Simulation summary

| formula | symmetry | case | method | remark | result |
|---|---|---|---|---|---|
| MgRh2NiC | P4/mmm | - | LDA (VWN) | - | calculated energy band gap 0.00 eV |
| Hg2Zn4S3Se3 | P3m1 | - | Stillinger-Weber (force field) | - | bulk modulus B 73 GPa |
| Mg2NiO3 | Immm | -1.5% uniaxial strain along [100] | r2SCAN+rVV10 | - | net magnetic moment μ 0.00 Bohr magnetons per atom |
| HfTi₃Rh₄As₄ (hafnium titanium rhodium arsenide) | P4̄3m | - | r2SCAN+rVV10 | - | mean atomic volume 17.0 Å3/atom |
| calcium disulfide | C2/c | - | PBEsol | - | lowest zone-centre optic mode frequency (negative when imaginary) 96.96 cm⁻¹ |
| Ta6WPt | I4/mmm | - | MACE-MPA-0 (machine-learned potential) | - | bulk modulus B 254 GPa |
| B₃N₂P | I4̄m2 | -1.5% biaxial strain in the (110) plane | r2SCAN | without LO-TO splitting | ω_max(Γ) 1073 cm⁻¹ |
| MgYAg2 | Fm-3m | - | LAK | - | density of states N(E) averaged over approximately EF ± 0.2 eV 0.730 states/eV per atom; average electron speed at the Fermi level 5.087 10⁵ m/s |
| W2InGaO8 | Imm2 | - | rVV10 | doubtful: a missing or small moment may come from starting with too little spin, or none | density of states N(E) averaged over approximately EF ± 0.4 eV 0.449 states/eV per atom |
| Zr₂Hf₃S₆Se₄ | P3m1 | - | rVV10 | - | Hill-averaged shear modulus GH 24.02 GPa; Young's modulus (Voigt–Reuss–Hill average) 59.51 GPa; elastic stiffness c11 125.7 GPa; elastic stiffness c12 26.22 GPa; elastic stiffness c13 11.20 GPa |
| CuNiC₄N₄ | Cmcm | - | PET-OMat-S+D3(BJ) (machine-learned potential) | - | bulk modulus B 50 GPa |
| CdLaZnIn₂ intermetallic | I4mm | - | SevenNet-0 (machine-learned potential) | - | elastic stiffness c44 12.82 GPa; Poisson's ratio (Voigt–Reuss–Hill average) 0.392; aggregate compressional wave velocity VP 3.167 km/s; transverse elastic wave velocity in the polycrystal 1.337 km/s; Debye temperature from elastic constants 154.4 K |